Computed values

Formula & Case & Theory & Remark & 0/-1 trap level above the valence band edge of amorphous Al$_2$O$_3$ [eV] & -1/-2 trap level above the valence band edge of amorphous Al$_2$O$_3$ [eV] \\
\hline
near-interfacial V_O in an amorphous Al$_2$O$_3$/SiO$_2$ bilayer, both layers amorphous & 1.2 angstroms inside the Al$_2$O$_3$ (amorphous) from interface 2 & HSE06 & one site in one model; the glass itself may hold the carrier; this method missed its lab check & 5.01 & 5.35 \\